1. Nb₄Sr₅O₁₅ [P3̄c1, trigonal], at a temperature of 300 K: r²SCAN median mean free path of heat carriers 9.7 nm, median group velocity v_g of the heat carriers 2.6 km s⁻¹, median τ of heat-carrying phonons 4.8 ps
2. AlTi₂N [P6₃/mmc, hexagonal], at a temperature of 300 K: r²SCAN median mean free path of heat carriers 52 nm, median group velocity v_g of the heat carriers 3.7 km s⁻¹, median τ of heat-carrying phonons 14 ps
3. K3BaCu7S6 [C2/m], at 300 K: r²SCAN median mean free path of heat carriers 24 nm, median group velocity v_g of the heat carriers 2.0 km s⁻¹, median τ of heat-carrying phonons 9.4 ps
4. Fe₁₃Ge₃ [Pm3̄m, cubic], at a temperature of 300 K: r²SCAN median mean free path of heat carriers 10 nm, median group velocity v_g of the heat carriers 3.1 km s⁻¹, median τ of heat-carrying phonons 3.2 ps
5. ordered NiGe₀.₅Si₀.₅ [P2₁/m, monoclinic], at a temperature of 300 K: r²SCAN median mean free path of heat carriers 28 nm, median group velocity v_g of the heat carriers 3.2 km s⁻¹, median τ of heat-carrying phonons 7.3 ps
6. cubic RuSe₂, at a temperature of 300 K: r²SCAN median mean free path of heat carriers 56 nm, median group velocity v_g of the heat carriers 2.9 km s⁻¹, median τ of heat-carrying phonons 19 ps
7. NaAsS₂ [P2₁/c, monoclinic], at a temperature of 300 K: r²SCAN median mean free path of heat carriers 14 nm, median group velocity v_g of the heat carriers 1.8 km s⁻¹, median τ of heat-carrying phonons 6.4 ps
8. Sc2Se3 [P21/m], at 600 K: r²SCAN+rVV10 median mean free path of heat carriers 20 nm, median group velocity v_g of the heat carriers 2.3 km s⁻¹, median τ of heat-carrying phonons 7.6 ps
9. spinel SnInCuS₄ [Imma, orthorhombic], at a temperature of 600 K: r²SCAN median mean free path of heat carriers 37 nm, median group velocity v_g of the heat carriers 2.6 km s⁻¹, median τ of heat-carrying phonons 11 ps
10. alpha-SnS [Pnma], at 300 K: r²SCAN+rVV10 median mean free path of heat carriers 13 nm, median group velocity v_g of the heat carriers 1.6 km s⁻¹, median τ of heat-carrying phonons 8.2 ps
11. GaFeMnO₄ [Imma, orthorhombic], at a temperature of 300 K: r²SCAN+U median mean free path of heat carriers 130 nm, median group velocity v_g of the heat carriers 3.8 km s⁻¹, median τ of heat-carrying phonons 30 ps
12. Ta₂MnSe₄ [C2/m, monoclinic], at a temperature of 300 K: r²SCAN median mean free path of heat carriers 21 nm, median group velocity v_g of the heat carriers 2.1 km s⁻¹, median τ of heat-carrying phonons 10 ps
13. ordered In₀.₅Al₀.₅Se [I4/mcm, tetragonal], at a temperature of 300 K: r²SCAN+rVV10 median mean free path of heat carriers 9.3 nm, median group velocity v_g of the heat carriers 2.3 km s⁻¹, median τ of heat-carrying phonons 3.8 ps
14. CaAl2S4 [Cccm], at 600 K: r²SCAN median mean free path of heat carriers 3.7 nm, median group velocity v_g of the heat carriers 3.0 km s⁻¹, median τ of heat-carrying phonons 1.3 ps
15. CaFe2O4-type Ho₂BaO₄, at a temperature of 300 K: r²SCAN median mean free path of heat carriers 40 nm, median group velocity v_g of the heat carriers 2.5 km s⁻¹, median τ of heat-carrying phonons 14 ps
16. ordered BaHf₀.₅Zr₀.₅N₂ [P4mm, tetragonal], at a temperature of 300 K: r²SCAN median mean free path of heat carriers 12 nm, median group velocity v_g of the heat carriers 2.3 km s⁻¹, median τ of heat-carrying phonons 7.1 ps
17. SrBa₂O₃ [Fddd, orthorhombic], at a temperature of 300 K: r²SCAN median mean free path of heat carriers 29 nm, median group velocity v_g of the heat carriers 2.4 km s⁻¹, median τ of heat-carrying phonons 11 ps
18. ZnCu₂SiTeSe₃ [Cm, monoclinic], at a temperature of 300 K: r²SCAN median mean free path of heat carriers 140 nm, median group velocity v_g of the heat carriers 2.3 km s⁻¹, median τ of heat-carrying phonons 50 ps
19. matlockite-type PrOCl, at a temperature of 600 K: r²SCAN median mean free path of heat carriers 4.5 nm, median group velocity v_g of the heat carriers 2.6 km s⁻¹, median τ of heat-carrying phonons 2.1 ps
20. CaP₂N₄ [Cc, monoclinic], at a temperature of 300 K: r²SCAN median mean free path of heat carriers 27 nm, median group velocity v_g of the heat carriers 4.1 km s⁻¹, median τ of heat-carrying phonons 6.6 ps
21. CrAlSbO₆ [P4₂nm, tetragonal], at a temperature of 300 K: r²SCAN+U median mean free path of heat carriers 62 nm, median group velocity v_g of the heat carriers 4.2 km s⁻¹, median τ of heat-carrying phonons 12 ps
22. TlSmW2O8 [C2/c], at 600 K: r²SCAN median mean free path of heat carriers 1.6 nm, median group velocity v_g of the heat carriers 1.6 km s⁻¹, median τ of heat-carrying phonons 1.2 ps
23. La2InGaO6 [P21/c], at 600 K: r²SCAN median mean free path of heat carriers 16 nm, median group velocity v_g of the heat carriers 2.8 km s⁻¹, median τ of heat-carrying phonons 5.9 ps
24. ZrF₄ [P2₁/c, monoclinic], at a temperature of 300 K: r²SCAN median mean free path of heat carriers 18 nm, median group velocity v_g of the heat carriers 3.4 km s⁻¹, median τ of heat-carrying phonons 5.1 ps
25. GeTa₂O₆ [Cc, monoclinic], at a temperature of 600 K: r²SCAN median mean free path of heat carriers 23 nm, median group velocity v_g of the heat carriers 2.7 km s⁻¹, median τ of heat-carrying phonons 8.4 ps
26. ScTaO4 [Pnc2], at 300 K: r²SCAN median mean free path of heat carriers 58 nm, median group velocity v_g of the heat carriers 3.0 km s⁻¹, median τ of heat-carrying phonons 15 ps
27. Ba₂Si [Pnma, orthorhombic], at a temperature of 300 K: r²SCAN median mean free path of heat carriers 12 nm, median group velocity v_g of the heat carriers 1.4 km s⁻¹, median τ of heat-carrying phonons 9.1 ps
28. Fe₅O₈ [C2/m, monoclinic], at a temperature of 600 K: r²SCAN+U median mean free path of heat carriers 11 nm, median group velocity v_g of the heat carriers 3.4 km s⁻¹, median τ of heat-carrying phonons 2.7 ps
29. calcite-type VBO3 [R-3c], at 600 K: r²SCAN+U median mean free path of heat carriers 17 nm, median group velocity v_g of the heat carriers 4.5 km s⁻¹, median τ of heat-carrying phonons 3.8 ps
30. RuSr₄O₆ [R3̄c, rhombohedral], at a temperature of 600 K: r²SCAN median mean free path of heat carriers 12 nm, median group velocity v_g of the heat carriers 2.9 km s⁻¹, median τ of heat-carrying phonons 3.1 ps
31. ZnO [P3m1, trigonal], at a temperature of 300 K: r²SCAN median mean free path of heat carriers 120 nm, median group velocity v_g of the heat carriers 2.7 km s⁻¹, median τ of heat-carrying phonons 45 ps
32. Mg3BN3 [P4/mmm], at 600 K: r²SCAN median mean free path of heat carriers 5.3 nm, median group velocity v_g of the heat carriers 4.6 km s⁻¹, median τ of heat-carrying phonons 1.2 ps